First-principles data

[PET-OMat-S (machine-learned potential)] alpha-niobium hemicarbide (Pnma), v_C×, 24-atom supercell, C-rich conditions: energy of formation = 2.53 eV
[PBE] spinel cadmium indium oxide, v_Cd×, supercell size: 28 atoms, reference: pure elements (remark: doubtful: it includes the strain energy of another functional's geometry): energy of formation = 5.63 eV
[PET-OMat-S (machine-learned potential)] NbC (columbium carbide) (F-43m), Hᵢ×, 32-atom supercell, C-rich conditions: energy of formation = 0.07 eV
[PBE] rutile tin(IV) oxide (P4₂/mnm), v_Sn×, biaxially strained by +3% in the (001) plane, supercell of 24 atoms, oxygen-rich: energy of formation = 6.74 eV
[PBEsol] Hf₂CN (P2/m), v_Hf× (site 4 of 4), supercell size: 24 atoms, reference: pure elements: energy of formation = 6.66 eV
[r²SCAN] InAlGa2O6 (P1), neutral H interstitial, 30-atom cell, from the pure elements: energy of formation = 1.37 eV
[PET-OMAD-S (machine-learned potential)] GeSi₇ (P-43m), v_Si× (next to 4 Si), 32-atom supercell, Ge-rich conditions: energy of formation = 3.10 eV
[r²SCAN] Ta₂NbC₃ (tantalum niobium carbide) (P-3m1), v_Nb×, supercell size: 24 atoms, reference: pure elements: energy of formation = 4.17 eV